At the DFT-r2SCAN level, B₂CdF₈ (C2/c) shows an electron DOS effective mass of 0.84 m0, a conduction-band effective DOS at room temperature of 1.9e+19 per cm³, an energy offset of the second conduction band from the first of 0.87 eV, an effective mass of holes of 20 m0, a density of states effective mass of holes of 23 m0 and an effective density of states in the valence band at room temperature of 2.7e+21 per cm³. According to r²SCAN+U+rVV10 shifted to the HSE06 gap, KPbFe2Cl8 (P1) has a long-wavelength refractive index of 1.88, an ε_inf of 3.52, a refractive index at a wavelength of 589 nm of 1.95, an optical anisotropy Δn in the long-wavelength limit of 0.065, a 589 nm birefringence of 0.083 and an optical absorption edge at 1 μm⁻¹ (direct transitions only) of 1.93 eV. At the DFT-r2SCAN level, Ta6RuRh (I4/mmm) shows an average Bader charge of Ta of 0.42 e, an average Bader charge of Ru of -1.25 e and an average Bader charge of Rh of -1.27 e. According to DFT-r2SCAN, Cl₆Li₂Pa (P4₂/mnm) has a Pa-projected spin moment magnitude from a calculation with spin-orbit coupling of 0.86 μB and a total spin magnetic moment with spin-orbit coupling of 0.94 μB per formula unit. According to r²SCAN+rVV10, NbTe₄Ti (P2/m) has a number of 3d electrons per titanium atom in filled states of 2.9, a centre of gravity of the occupied Ti 3d states with respect to the Fermi energy of -2.29 eV, a number of 4d electrons per niobium atom in filled states of 4.3, a centre of gravity of the occupied Nb 4d states with respect to the Fermi energy of -2.72 eV, a number of 5s electrons per tellurium atom in filled states of 1.8 and a centre of gravity of the occupied Te 5s states with respect to the Fermi energy of -11.35 eV. At the DFT-r2SCAN level, Ca3Y3N5 (P-1) shows a band gap pressure coefficient of -18.3 meV/GPa, a calculated volume deformation potential of the band gap aV of 1.68 eV, a calculated dE_g^dir/d ln V of 1.68 eV and a K of 91.5 GPa. According to DFT-r2SCAN, LaMn2Ir3 (P6/mmm) has a DOS at the Fermi level of 0.57 per eV per atom. According to DFT-r2SCAN, Ca₃Ni₈Sc (R3m) has a DOS at the Fermi level of 0.94 per eV per atom. According to r²SCAN+rVV10, Ag(C₄H₄N₂)(NO₂) (C2/c) has an elastic tensor component C46 of 2.8 GPa. At the DFT-r2SCAN level, Ba₂In₃Pt₄Zn (P4̄m2) shows an EFG tensor eigenvalue Vzz for Ba of -1.82 ×10²¹ V/m², an EFG asymmetry parameter η at the Ba site of 0.93, an absolute value of eQV_zz/h at the barium nucleus of 10.4 MHz, a Ba NQR frequency ν_NQR (highest line) of 5.89 MHz, an EFG tensor eigenvalue Vzz for Zn of 3.80 ×10²¹ V/m² and an EFG asymmetry parameter η at the Zn site of 0.00. At the r²SCAN shifted to the HSE06 gap+SOC level, Ca4BiAsI2 (P2/m) shows a calculated offset of the absorption onset above the band gap of 0.39 eV, an optical absorption edge at 10 μm⁻¹ (direct transitions only) of 2.47 eV, a direct-transition absorption coefficient α(589 nm) of 4.5 per μm and an ideal solar conversion efficiency of a 0.5 micron thick PV cell without phonon-assisted absorption of 23.5 %. At the r²SCAN+U level, Ba₃CeMn₂O₉ (P3̄m1) shows a number of 5p electrons per barium atom in filled states of 5.9, an occupied Ba 5p band center relative to the valence band maximum of -10.33 eV, a number of 5d electrons per cerium atom in filled states of 1.7, an occupied Ce 5d band center relative to the valence band maximum of -3.04 eV, a number of 4f electrons per cerium atom in filled states of 0.9 and an occupied Ce 4f band center relative to the valence band maximum of -1.74 eV. According to DFT-HSE06, La₂Mo₂O₇ (Pnnm) has a calculated energy band gap of 1.10 eV. According to r²SCAN+rVV10, As₃SeSn₄ (C2/m) has a ρλ along the worst axis of 11.4 ×10⁻¹⁶ Ω m². At the DFT-r2SCAN level, GaMg₆Pt (I4/mmm) shows a spectral width of the hyperbolic regime of 0.00 eV and a mean interband ε″ (800–2500 nm) of 56. According to r²SCAN shifted to the HSE06 gap+SOC, BiHRb₄ (Cmcm) has a calculated offset of the absorption onset above the band gap of 0.08 eV, an optical absorption edge at 10 μm⁻¹ (direct transitions only) of 1.36 eV, a direct-transition absorption coefficient α(589 nm) of 20 per μm and an ideal solar conversion efficiency of a 0.5 micron thick PV cell without phonon-assisted absorption of 27.5 %.